With DFT-PBEsol, we obtain for orthorhombic Ca2RuCoSn4 in #38 (+1.5% biaxial strain in the (001) plane) an E_strained − E_unstrained of 5.118 meV atom⁻¹ and an avg. in-plane stress (+ = tension) of 2.522 GPa. With GAM, we obtain for tetragonal NbFeBC in #129 (remark: doubtful) a ΔEf of 0.0 eV per atom. Calculations on orthorhombic Sc3Mn2IrSnGe2 in #38 (+4.5% uniaxial strain along [010], other dimensions held) with DFT-PBEsol yield a mean nearest-neighbor separation of 2.653 Å, a minimum distance from Ir to its nearest neighbors of 2.593 Å and a maximum distance from Ir to its first-shell neighbors of 2.821 Å. With DFT-HSE06, we obtain for orthorhombic Sc2S2Te in #71 a ΔEf of -1.9 eV per atom. With WC, we obtain for rhombohedral USn in #166 (+1.6% uniaxial strain along [0001]) a net magnetic moment μ of 1.0 μB/atom. With SOGGA11, we obtain for Ta5CN4 in R-3m (at 1.5 GPa) a D(E) averaged from about 0.2 eV below to about 0.2 eV above EF of 0.351 states/eV per atom. With DFT-HSE06, we obtain for Ta2MoSe4Te2 in P3m1 a calculated VBM–CBM gap of 0.0 eV. Calculations on Nb2WReS8 in Amm2 with DFT-HSE06 (remark: doubtful: it includes the strain energy of another functional's geometry) yield a ΔEf of -1.0 eV per atom. Calculations on hexagonal NaNbSe2 in #187 with DFT-HSE06 yield a ρ of 5.602 g/cm³, a mean nearest-neighbor separation of 2.696 Å, an a-axis length of 3.528 Å, a c of 7.531 Å and a Se-site bond length averaged over the 3 nearest neighbours of 2.612 Å. With PET-OMat-S (machine-learned potential), we obtain for hexagonal PrPtPdMg in #186 a V/N of 21 Å3/atom. Calculations on B2 IrAl in Pm-3m (+2% uniaxial strain along [110]) with DFT-PBEsol yield a V/N of 13 Å3/atom. With HSE06+D3(BJ), we obtain for C4H2N10O7 in Pc (at 1.5 GPa) (remark: doubtful: the cell isn't fully relaxed) an electron band mass of 6.77 m₀.